First-principles data

Calculations on HfZrN (Pmn21) with PET-OMAD-S (machine-learned potential) yield an incompressibility of 168 GPa.